tetragonal copper gallium sulfide (110)/cubic aluminum phosphide (110) interface by r2SCAN+rVV10 → valence-band offset (CuGaS2 minus AlP) 0.62 eV
tetragonal silver gallium selenide (101)/tetragonal magnesium silicon arsenide (101) interface, coincidence cell 2 by r2SCAN+rVV10 with HSE06 band edges (remark: this method missed its lab check) → valence-band offset (AgGaSe2 minus MgSiAs2) -0.79 eV, conduction-band offset (AgGaSe2 minus MgSiAs2) -1.16 eV
cuprite cuprous oxide (111)/columbite-type calcium metaniobate (100) interface by r2SCAN+rVV10 with HSE06 band edges → valence-band offset (Cu2O minus CaNb2O6) 1.10 eV, conduction-band offset (Cu2O minus CaNb2O6) -2.23 eV
tetragonal silver indium selenide (101)/chalcopyrite silver aluminum telluride (101) interface, coincidence cell 2 by r2SCAN+rVV10 (remark: not checked against measurements) → valence-band offset (AgInSe2 minus AgAlTe2) -0.31 eV, conduction-band offset (AgInSe2 minus AgAlTe2) -1.55 eV
orthorhombic copper zinc silicon sulfide (010)/monoclinic vanadium pentoxide (001) interface by r2SCAN+rVV10 with HSE06 band edges → valence-band offset (Cu2ZnSiS4 minus V2O5) 1.88 eV, conduction-band offset (Cu2ZnSiS4 minus V2O5) 1.75 eV
tetragonal cadmium tin phosphide (101)/tetragonal zinc tin phosphide (101) interface, coincidence cell 3 by r2SCAN+rVV10 (remark: not checked against measurements) → valence-band offset (CdSnP2 minus ZnSnP2) -0.04 eV, conduction-band offset (CdSnP2 minus ZnSnP2) -0.50 eV
tetragonal zinc tin arsenide (110)/tetragonal silver indium sulfide (110) interface by hybrid DFT (HSE06) (remark: not checked against measurements) → valence-band offset (ZnSnAs2 minus AgInS2) 0.96 eV, conduction-band offset (ZnSnAs2 minus AgInS2) 0.17 eV
tetragonal silver indium selenide (110)/tetragonal InGaAs2(112) [zincblende (110)] interface, coincidence cell 2 by r2SCAN+rVV10 with HSE06 band edges (remark: not checked against measurements) → valence-band offset (AgInSe2 minus InGaAs2) -0.60 eV, conduction-band offset (AgInSe2 minus InGaAs2) -0.28 eV
silicon carbide (110) (F-43m)/body-centered cubic silver phosphate (110) interface by r2SCAN+rVV10 with HSE06 band edges → valence-band offset (SiC minus Ag3PO4) 0.91 eV, conduction-band offset (SiC minus Ag3PO4) 1.36 eV
F-43m AlSb(110) on F-43m InAs(110), fit 2 by r2SCAN+rVV10 with dielectric-dependent hybrid r2SCAN band edges (remark: this method missed its lab check) → valence-band offset (AlSb minus InAs) 0.17 eV, conduction-band offset (AlSb minus InAs) 1.56 eV; vs measured: the interface of AlSb with InAs: conduction band offset = 1.35 eV (AlSb's edge is the higher, 300 K); the interface of InAs with AlSb: valence band offset = 0.11 eV (AlSb's edge is the higher, 300 K)
cubic cadmium telluride (111)B/trigonal titanium disulfide (0001) interface by r2SCAN+rVV10 with HSE06 band edges → valence-band offset (CdTe minus TiS2) 0.31 eV, conduction-band offset (CdTe minus TiS2) 0.99 eV
monoclinic lanthanum oxyorthosilicate (100)/rhombohedral barium hexafluorosilicate (10-10) interface by r2SCAN+rVV10 with HSE06 band edges → valence-band offset (La2SiO5 minus BaSiF6) 3.33 eV, conduction-band offset (La2SiO5 minus BaSiF6) -0.75 eV
cubic silver oxide (110)/sulvanite-type copper vanadium selenide (110) interface by r2SCAN+rVV10 with HSE06 band edges → valence-band offset (Ag2O minus Cu3VSe4) 0.31 eV, conduction-band offset (Ag2O minus Cu3VSe4) -0.36 eV
cubic RuGe(100)/monoclinic HgCdO2(11-1) interface by r2SCAN+rVV10 with HSE06 band edges → valence-band offset (RuGe minus HgCdO2) 1.47 eV, conduction-band offset (RuGe minus HgCdO2) 0.17 eV
rhombohedral magnesium titanate (01-12)/orthorhombic Bi2MoO6(120) interface by r2SCAN+rVV10 with HSE06 band edges → valence-band offset (MgTiO3 minus Bi2MoO6) -0.46 eV, conduction-band offset (MgTiO3 minus Bi2MoO6) 1.76 eV
rhombohedral molybdenum disulfide (0001)/orthorhombic Bi2MoO6(100) interface by r2SCAN+rVV10 with HSE06 band edges → valence-band offset (MoS2 minus Bi2MoO6) 1.83 eV, conduction-band offset (MoS2 minus Bi2MoO6) 0.20 eV
R-3c Al6Ge5(10-11) on I-42d MgSiAs2(100) by r2SCAN+rVV10 with HSE06 band edges → valence-band offset (Al6Ge5 minus MgSiAs2) 0.70 eV, conduction-band offset (Al6Ge5 minus MgSiAs2) -0.25 eV
orthorhombic germanium monosulfide (100)/cubic ErNiSb(110) interface by r2SCAN+rVV10 with HSE06 band edges (remark: 4f levels left out) → valence-band offset (GeS minus ErNiSb) -1.28 eV, conduction-band offset (GeS minus ErNiSb) 0.01 eV
C2/c Nb2O5(100) on Pnma LaBO3(011) by r2SCAN+rVV10 with HSE06 band edges → valence-band offset (Nb2O5 minus LaBO3) -1.49 eV, conduction-band offset (Nb2O5 minus LaBO3) -4.12 eV
P4mm BaTiO3(110) on P21/c PrCuS2(110) by r2SCAN+rVV10 with HSE06 band edges (remark: 4f levels left out) → valence-band offset (BaTiO3 minus PrCuS2) -2.97 eV, conduction-band offset (BaTiO3 minus PrCuS2) -1.74 eV
F-43m BeTe(110) on F-43m GaAs(110) by r2SCAN+rVV10 with dielectric-dependent hybrid r2SCAN band edges → valence-band offset (BeTe minus GaAs) -0.40 eV
P63/mmc MoTe2(0001) on P63/mmc WS2(0001) by r2SCAN+rVV10 with HSE06 band edges → valence-band offset (MoTe2 minus WS2) 0.16 eV, conduction-band offset (MoTe2 minus WS2) -0.13 eV
R-3c IrF3(11-20) on P42/mnm MgF2(101) by r2SCAN+rVV10 with HSE06 band edges → valence-band offset (IrF3 minus MgF2) 3.98 eV, conduction-band offset (IrF3 minus MgF2) -2.42 eV
tetragonal tellurium dioxide (110)/trigonal hafnium diselenide (0001) interface by r2SCAN+rVV10 with HSE06 band edges → valence-band offset (TeO2 minus HfSe2) -0.34 eV, conduction-band offset (TeO2 minus HfSe2) 2.79 eV